DFT results

ωB97X-D3(BJ) run on gaseous BMe2(dmp)⁺, doublet, cation of: (3-dimethylaminopropyl)dimethylborane finished: maximum C–B–N valence angle = 118 °